First-principles data

compound; space group; case; theory; result
MgO7Zn6; No. 160; -; r2SCAN; "lattice constant a 3.222 Å; lattice constant c 55.13 Å"
Cu2CdSiS4; Pmn21; Br substituting for S (site 2 of 3), 1 in 16; HSE06; "lattice constant a 7.639 Å; lattice constant b 6.511 Å; lattice constant c 6.424 Å; mean distance from the doped site to its 4 nearest neighbours 2.640 Å; change in volume per atom 2.467 %"